Hg2Zn3S2Te3 [Imm2] by HSE06 -> calculated band gap 0.70 eV
Al8Si [I4/mmm], (101) surface, 14.4 Å film by HSE06 (remark: doubtful) -> density of states within about 0.2 eV of the Fermi level 0.398 states/eV per atom
CuAu2Te4 [C2/m], (110) surface, 7.9 Å film by AM05 -> density of states within about 0.2 eV of the Fermi level 0.395 states/eV per atom
RhYBC [No. 129], N(C), on 1 of 8 sublattice sites by PBEsol -> density of states within about 0.4 eV of the Fermi level 0.403 states/eV per atom
NiIrY2B2N2 [No. 115] by PBEsol -> density of states within about 0.4 eV of the Fermi level 0.281 states/eV per atom
Pd4P [No. 88], (001)-oriented surface, film 11.1 angstroms in thickness by mBEEF -> calculated band gap 0.00 eV
In4PtIrSc2 [No. 38], neutral V(Sc) (next to 2 Ir), 24-atom supercell by r²SCAN -> density of states within about 0.4 eV of the Fermi level 0.473 states/eV per atom
PtMgAs [No. 216] by PBEsol (remark: without LO-TO splitting) -> highest zone-center phonon frequency 265 cm⁻¹
NiTiHf2 [No. 123], Nb(Hf), on 1 of 16 sublattice sites by r2SCAN+rVV10 -> density of states within about 0.4 eV of the Fermi level 0.966 states/eV per atom
Ag5Se [P-62m], S substituting for Se, 1 in 6 by PBEsol -> density of states within about 0.4 eV of the Fermi level 0.197 states/eV per atom
Zr3HfSe4H8 [No. 160] by RPA@r2SCAN -> energy of mixing from HfSeH2 and ZrSeH2 in the R3m structure -0.818 meV/atom
Bi3Se4 [R-3m], S substituting for Se (6-fold site), 1 in 16 by LDA -> substitution energy -0.13 eV
AlGa2NAs2 [No. 8], (010)-oriented surface, film 7.5 angstroms in thickness by r²SCAN -> electron affinity 3.71 eV
ThNa2As2 [No. 164], (10-11)-oriented surface, film 10.3 angstroms in thickness by r2SCAN+SOC -> calculated band gap 0.29 eV
Yb4H4Br3Cl [No. 107] by r²SCAN -> volume 19.1 Å³ per atom
AgGaP2S6 [C2], sheet, 1 layer by TASK -> electron affinity 3.79 eV